Simulation summary

## NbSi2 [P6_222], free-standing 1.08 nm diameter [2-1-10] nanowire, Nb10Si20 per period, 30 atoms in total
r2SCAN results
N_broken/N_bulk for bonds no longer than 3.14 Å in the ideal cut: 23 %
fraction of atoms with CN < CN_bulk in the ideal bulk-truncated structure: 73 %